Computed values

With r²SCAN+rVV10, we obtain for the band of the rock of CH3 bonded to Si (mixed with the bend of OH bonded to Si; the highest in wavenumber of 3 such; 4 modes per cell) at the reacting site after the step O-H* + SiMe3(NMe2) → O-SiMe3* + HNMe2 on α-cristobalite SiO2(101) surface with 4.9 single silanol groups per nm² (1.6 nm² cell) (remark: not checked against measurements; the product may have lower forms) a per-cell infrared absorption intensity for light polarized normal to the surface of 100 km/mol.